Simulation summary

Zr3FeCu (100) (C2/m), 15.7 Å film / r²SCAN+rVV10 / density of states N(E) averaged over approximately EF ± 0.2 eV: 0.912 states/eV per atom
NbW2 (10-10) (P-3m1), 15.6 Å film / r²SCAN+SOC / density of states N(E) averaged over approximately EF ± 0.2 eV: 0.647 states/eV per atom
Nb2CSb (R-3m), (11-20) surface, 11.4 Å film / DFT-LDA / density of states N(E) averaged over approximately EF ± 0.2 eV: 0.724 states/eV per atom
RhPd3 (100) (I4/mmm), 5.8 Å film / DFT (PBEsol) (remark: doubtful: the average over energy may be far from the value at the Fermi level itself, and can even change the other way) / density of states N(E) averaged over approximately EF ± 0.2 eV: 1.996 states/eV per atom
B19 WIr (110), 5.9 Å film / r2SCAN meta-GGA / density of states N(E) averaged over approximately EF ± 0.2 eV: 0.832 states/eV per atom
Zr2TiSe3Te3 (Cm) / DFT-LDA / density of states N(E) averaged over approximately EF ± 0.2 eV: 0.261 states/eV per atom
Hf3Si2 (P4/mbm), (101) surface, 9.6 Å film / rev-vdW-DF2 / density of states N(E) averaged over approximately EF ± 0.2 eV: 0.773 states/eV per atom
Ba3In2Ge2 (Immm), (100) surface, 11.2 Å film / WC / density of states N(E) averaged over approximately EF ± 0.2 eV: 0.996 states/eV per atom
Sc5Rh4Sn (110) (P4/mmm), 4.4 Å film / r2SCAN meta-GGA (remark: doubtful) / density of states N(E) averaged over approximately EF ± 0.2 eV: 0.628 states/eV per atom
AuAg8 (100) (I4/mmm), 17.2 Å film / GAM / density of states N(E) averaged over approximately EF ± 0.2 eV: 0.319 states/eV per atom
CrRu2Zn (P4/mmm), (110) surface, 4.1 Å film / DFT (PBEsol) / density of states N(E) averaged over approximately EF ± 0.2 eV: 0.962 states/eV per atom
Sc2ZrGa2, (101) film, about 12 Å thick (on the ordered crystal's own axes), with Sn for the outermost Ga / HISS / density of states N(E) averaged over approximately EF ± 0.2 eV: 0.668 states/eV per atom
Pt5Ni4Cu (P4/mmm) / DFT (PBEsol) / density of states N(E) averaged over approximately EF ± 0.2 eV: 1.370 states/eV per atom / spin polarisation near the Fermi level: -40.97 % / shear modulus (VRH average): 97.40 GPa / Young's modulus (Voigt–Reuss–Hill average): 258.0 GPa / c11: 405.2 GPa / c12: 156.0 GPa
Ni4Cu3Zn (100) (I4/mmm), 9.9 Å film / SOGGA (remark: doubtful) / density of states N(E) averaged over approximately EF ± 0.2 eV: 1.452 states/eV per atom
Zr2Nb, (100) film, about 8 Å thick / r2SCAN meta-GGA / density of states N(E) averaged over approximately EF ± 0.2 eV: 1.292 states/eV per atom
Nb2MoZn (110) (P4/mmm), 4.6 Å film / r2SCAN meta-GGA / density of states N(E) averaged over approximately EF ± 0.2 eV: 1.365 states/eV per atom
ZrPt7Si2 (100) (I4/mmm), 7.9 Å film / DFT (PBEsol) / density of states N(E) averaged over approximately EF ± 0.2 eV: 0.451 states/eV per atom
Pt2GeSi2 (P2_1/m) / TM / density of states N(E) averaged over approximately EF ± 0.2 eV: 0.311 states/eV per atom
Fe (0001) (R-3m), 13.5 Å film / BEEF-vdW / density of states N(E) averaged over approximately EF ± 0.2 eV: 1.568 states/eV per atom
La2Ni3Si2 (C2/m), (001) surface, 17.8 Å film / r²SCAN+rVV10 / density of states N(E) averaged over approximately EF ± 0.2 eV: 0.679 states/eV per atom
CrGe (P6/mmm) / DFT-LDA / density of states N(E) averaged over approximately EF ± 0.2 eV: 0.864 states/eV per atom
AgCu2Al2 (P4/mbm) / r2SCAN meta-GGA / density of states N(E) averaged over approximately EF ± 0.2 eV: 0.240 states/eV per atom
Mg2Pd (I4/mcm), (100) surface, 6.3 Å film / mBEEF / density of states N(E) averaged over approximately EF ± 0.2 eV: 0.424 states/eV per atom
TiRu2Ni3Al4, (110) film, about 8 Å thick, with Ag for the outermost Al / HSE12s / density of states N(E) averaged over approximately EF ± 0.2 eV: 0.415 states/eV per atom
CoNi2Sn4 (C2/m), (001) surface, 5.0 Å film / r2SCAN meta-GGA (remark: doubtful) / density of states N(E) averaged over approximately EF ± 0.2 eV: 0.649 states/eV per atom
Sn6AsTe3S2 (010) (C2/m), 19.1 Å film / r²SCAN+SOC / density of states N(E) averaged over approximately EF ± 0.2 eV: 0.300 states/eV per atom
BaFe2Se4 (101) (I4/m), 4.3 Å film / DFT (PBEsol) (remark: not the ground state; doubtful) / density of states N(E) averaged over approximately EF ± 0.2 eV: 1.168 states/eV per atom
CeCu2Si2, (100)-cut slab, about 8 Å thick / MS0 / density of states N(E) averaged over approximately EF ± 0.2 eV: 1.154 states/eV per atom
Sc6SiTe5 (C2/m), (010) surface, 18.3 Å film / r2SCAN meta-GGA / density of states N(E) averaged over approximately EF ± 0.2 eV: 0.642 states/eV per atom
ZrCoGe (P4/nmm) / r²SCAN+SOC / density of states N(E) averaged over approximately EF ± 0.2 eV: 0.757 states/eV per atom
SrTl (110) (Pm-3m), 8.5 Å film / r2SCAN meta-GGA / density of states N(E) averaged over approximately EF ± 0.2 eV: 0.796 states/eV per atom
HfW2RuO8 (010) (Cmm2), 3.4 Å film / DFT (PBEsol) / density of states N(E) averaged over approximately EF ± 0.2 eV: 0.683 states/eV per atom